Compound & System & Functional & Remark & Thermochemical threshold at 0 K [eV] \\
\hline
Xe⁺ production in the gas phase through e⁻ + XeF → Xe⁺ + F + 2e⁻ & - & B2GP-PLYP-D3(BJ)//ωB97X-D3(BJ) & not checked against measurements & 12.06 \\
dissociative attachment process e + TiBr3 → Br⁻ + TiBr2 in the gas phase & - & B2GP-PLYP-D3(BJ)//ωB97X-D3(BJ) & not checked against measurements & 0.58 \\
gas-phase dissociative electron attachment e⁻ + AcOnBu → nBu⁻ + OAc & parent molecule: butyl acetate & r2SCAN-D4//ωB97X-D3(BJ) & not checked against measurements & 3.46 \\
the gas-phase dissociative ionization e⁻ + WCl5(NHMe) → WCl5 + NHMe⁺ (rearranged) + 2 e⁻ & - & B2GP-PLYP-D3(BJ)//ωB97X-D3(BJ) & not checked against measurements & 8.48 \\
dissociative attachment process e + AcOH → H⁻ + CH2C(O)OH in the gas phase & parent molecule: acetic acid & r2SCAN-D4//ωB97X-D3(BJ) & not checked against measurements & 3.28 \\
the gas-phase dissociative ionization e⁻ + AsO2I → AsO2⁺ + I + 2 e⁻ & - & B2GP-PLYP-D3(BJ)//ωB97X-D3(BJ) & not checked against measurements & 12.31 \\
gas-phase reaction e + MnOF2 → MnOF + F⁺ + 2e & - & ωB97M-V//ωB97X-D3(BJ) & not checked against measurements; the double hybrid and the other functionals disagree; spin-contaminated & 21.43 \\
gas-phase ion-pair formation e⁻ + Hmmp → CH3OCH2C(CH3)2⁺ + OH⁻ + e⁻ & parent molecule: 1-methoxy-2-methyl-2-propanol & ωB97M-V//ωB97X-D3(BJ) & not checked against measurements & 8.94 \\
gas-phase DEA channel Ag(C2H4) + e⁻ → Ag⁻ + C2H4 & - & PBE0-D3(BJ)//ωB97X-D3(BJ) & not checked against measurements & -1.02 \\
gas-phase reaction e + ZrF3(NH2) → NH2⁺ + ZrF3 + 2e & - & B2GP-PLYP-D3(BJ)//ωB97X-D3(BJ) & not checked against measurements & 15.44 \\
gas-phase dissociative electron attachment e⁻ + SiMe(NH2)3 → SiMe(NH2)2 + NH2⁻ & - & ωB97M-V//ωB97X-D3(BJ) & not checked against measurements & 4.17 \\
gas-phase dissociative ionization e⁻ + Ir(Me-amd)(C2H4)2 → Ir(C2H4)2⁺ + Me-amd + 2 e⁻ & Me-amd: N,N'-dimethylacetamidinato & ωB97M-V//ωB97X-D3(BJ) & not checked against measurements; a ground state's spin is unsure & 11.00 \\
H-loss channel forming PCl2⁻ in DEA to gaseous PHCl2 & - & r2SCAN-D4//ωB97X-D3(BJ) & not checked against measurements & 1.47 \\
gas-phase dissociative ionization e⁻ + nPrCOOH → CH3CH2CH2CO2⁺ (as loosely held pieces) + H + 2 e⁻ & parent molecule: butyric acid & r2SCAN-D4//ωB97X-D3(BJ) & - & 10.73 \\
dissociative attachment process e + PO2Br → Br⁻ + PO2 in the gas phase & - & ωB97M-V//ωB97X-D3(BJ) & not checked against measurements & -0.47 \\
THF-loss channel leading to NiCl2⁻ in gas-phase DEA to NiCl2·THF & thf: tetrahydrofuran & PBE0-D3(BJ)//ωB97X-D3(BJ) & not checked against measurements & -1.83 \\